Calculations on the reaction [C2H3O2]* + WCl5 → Cl* + [C2H3O2]WCl4 at a full inhibitor layer of acetic acid (bound by AcOH + OH* → C2H3O2* + H2O; 3.4 per nm²) on amorphous SiO2 with 4.1 OH/nm² (1.45 nm² cell) with r²SCAN+rVV10 (remark: not checked against measurements; an unconfirmed saddle; one patch of a glass that a learned potential made; the slab has a lower form) yield a transition-state energy relative to the separated reactants of 0.46 eV and an activation barrier from the adsorbed state of 1.76 eV.
Calculations on the reaction N-H* + Ru(acac)3 → N-Ru(acac)2* + Hacac (Ru(acac)3 = tris(acetylacetonato)ruthenium) at a full inhibitor layer of acetic acid (bound by AcOH + NH2* → C2H3O2* + NH3; 4.3 per nm²) on amorphous Si3N4 surface with 4.3 NH2 nm⁻² and 4.3 NH nm⁻² (1.16 nm² cell) with r²SCAN+rVV10 (remark: not checked against measurements; from a constrained structure, not a true saddle; its edge-sharing tetrahedra may be unusually reactive; one patch of a glass that a learned potential made; the slab has a lower form) yield a transition-state energy relative to the separated reactants of 2.83 eV and a transition-state destabilization by the inhibitor (positive if raised), inhibited minus uninhibited surface at their respective best sites of 2.38 eV.